crystal, case, functional, remark, quadrupole coupling C_Q of ¹⁷O [MHz]
amorphous InGaZnO4, "O atom (bonded to 1 In and 2 Ga at 1.84 to 2.22 Å), defect-free, quenched sample 7", HSE06 on r²SCAN geometries, such values missed their lab check; a learned potential made the glass, 5.28